DFT results

At the r²SCAN level, the (30-31) twin boundary in WC-type WC shows a nearest-neighbor C-C distance (shortest) of 1.49 Å, a smallest distance between an carbon atom and any tungsten atom of 2.11 Å and a nearest-neighbor W-W distance (shortest) of 2.67 Å.
At the r²SCAN level, C (Fd-3m) (in shear on (110) along [1-10], other stresses relaxed) shows a smallest carbon–carbon separation at maximum stress between atoms that were neighbours at zero strain of 1.52 Å and a longest C–C bond length at peak stress (bonds as defined in the unstrained crystal) of 1.68 Å.
According to r²SCAN, the Σ3 (110) twist grain boundary in rock-salt TiC has a nearest-neighbor C-C distance (shortest) of 1.47 Å, a smallest distance between an carbon atom and any titanium atom of 1.98 Å and a nearest-neighbor Ti-Ti distance (shortest) of 2.76 Å.